| Formula | Space group | System | Functional | Remark | Substitution energy E_sub [eV] |
|---|---|---|---|---|---|
| willemite-II silicon nitride | - | Ce_Si center, on 1 of 24 sublattice sites | r2SCAN+D3(BJ) | - | 1.93 |
| orthorhombic VWN2 (vanadium tungsten nitride) | Pmm2 | Ti_V center, on 1 of 8 sublattice sites | revPBE | doubtful: it includes the strain energy of another functional's geometry | -1.30 |
| rhombohedral AlInGa2S6 (aluminum indium gallium sulfide) | R3 | Ge_Ga center (site 1 of 2), on 1 of 6 sublattice sites | DFT (PBEsol) | - | 1.22 |
| orthorhombic intermetallic AuSn2 | Pbca | In_Sn center (site 1 of 2), on 1 of 16 sublattice sites | vdW-DF-cx | doubtful: it includes the strain energy of another functional's geometry | 0.12 |
| cubic ordered Sn0.25Si0.75C | P-43m | Al_Sn center, on 1 of 8 sublattice sites | revPBE+D3(BJ) | doubtful: it includes the strain energy of another functional's geometry | -0.80 |
| trigonal In4SSe2Te | P3m1 | Sb_Te center, on 1 of 4 sublattice sites | SevenNet-0+D3(BJ) (machine-learned potential) | - | 0.99 |
| B2AsSb | R3m | Si substituting for Sb, 1 in 7 | PET-OMat-S+D3(BJ) (machine-learned potential) | - | -0.86 |
| rhombohedral LiBiCl6 (lithium bismuth chloride) | R-3 | Ni_Li center, on 1 of 4 sublattice sites | SevenNet-l3i5+D3(BJ) (machine-learned potential) | - | 1.84 |
| hexagonal tungsten mononitride | P6_3mc | O_N center, on 1 of 18 sublattice sites | DFT (PBEsol) | - | -1.73 |
| orthorhombic ordered Ge0.5Si0.5O2 | Cmmm | Al_Si center, on 1 of 4 sublattice sites | DFT-LDA | - | 0.97 |
| pyrite-type PtSb2 | Pa-3 | Si substituting for Sb, 1 in 32 | PET-MAD-S 1.6 (machine-learned potential) | - | 0.39 |
| rhombohedral ordered Sn0.25Ge0.75 | R3m | Bi_Ge center (next to 1 Ge and 3 Sn), on 1 of 21 sublattice sites | DFT (PBEsol) | - | 0.94 |
| monoclinic BrCl5Li6 | P2/m | Te_Cl center (site 2 of 3), on 1 of 10 sublattice sites | DFT (PBE) | doubtful: it includes the strain energy of another functional's geometry | 3.91 |
| tetragonal thoria | I4/mmm | F_O center, (001)-oriented, in-plane biaxial strain of -2%, 1 of 16 sites doped | SevenNet-l3i5 (machine-learned potential) | - | 0.63 |
| CuAu-ordered Ga2SbAs | P-4m2 | In substituting for Ga, 1 in 16 | PBE+D3 | doubtful: it includes the strain energy of another functional's geometry | 0.24 |
| InGa2N3 | P63mc | Fe substituting for Ga (site 1 of 2), 1 in 12 | PET-OMat-S (machine-learned potential) | - | 2.15 |
| trigonal platinum ditelluride | P-3m1 | As_Te center, on 1 of 18 sublattice sites | MACE-MPA-0 (machine-learned potential) | doubtful: it includes the strain energy of another functional's geometry | 0.48 |
| trigonal Ga4SSe2Te | P3m1 | Ge_Ga center (site 2 of 4), on 1 of 16 sublattice sites | PET-OMat-S+D3(BJ) (machine-learned potential) | - | 1.37 |
| orthorhombic MgZnSn4O10 (magnesium zinc tin oxide) | Amm2 | In_Sn center (site 1 of 2), on 1 of 12 sublattice sites | PBE+D3(BJ) | doubtful: it includes the strain energy of another functional's geometry | 1.73 |
| trigonal intermetallic CoAgCu2Al6 | P3m1 | Mg_Cu center (next to 3 Ag and 8 Al), on 1 of 6 sublattice sites | DFT (PBEsol) | - | 2.00 |
| trigonal intermetallic WCrAl10 | P312 | Ge_Al center (site 2 of 5), on 1 of 30 sublattice sites | DFT (PBEsol) | doubtful: it includes the strain energy of another functional's geometry | 0.69 |
| rhombohedral antimony tribromide | R-3 | Sn_Sb center, on 1 of 8 sublattice sites | r2SCAN+D3(BJ) | - | 0.02 |
| MgZnO2 | P3m1 | In substituting for Zn, 1 in 9 | DFT (PBEsol) | - | 1.06 |
| ilmenite magnesium metastannate | - | Li_Mg center, on 1 of 8 sublattice sites | PBE+D3(BJ) | doubtful: it includes the strain energy of another functional's geometry | 3.90 |